compound & system & theory & Nb 4d component of the MO emptied upon vertical ionization [%] & N 2p component of the MO emptied upon vertical ionization [%] & Nb 5s component of the MO emptied upon vertical ionization [%] & H 1s component of the MO emptied upon vertical ionization [%] & r.m.s. radius of the orbital that loses an electron on vertical ionisation [Å] \\
\hline
gaseous Nb(NH2)3 & name: triamidoniobium & ωB97M-V//ωB97X-D3(BJ) & 80 & 6 & 6 & 5 & 1.4 \\